Computed values

r2SCAN+rVV10 predicts that Ag2PtBr6 (P-3) has a mass density of 5.92 g/cm3, an E_hull (compound itself excluded from the hull) of 24 meV per atom and a cohesion energy of 2.76 eV per atom.

When In2Te3 (α, F-43m) is measured, the band gap is 1.1 eV (298 K). HSE06 hybrid DFT gives In2Te3 (Cc) a calculated bandgap of 1.21 eV.

r2SCAN, of the electrons alone, at long wavelengths predicts that Tc5ZnGa3Si6 (Cm) has a refr. index of 4.490 and a n_max − n_min of 0.453.

r2SCAN+rVV10 gives NaSnBr3 (Cc) an E_form of -1.19 eV per atom.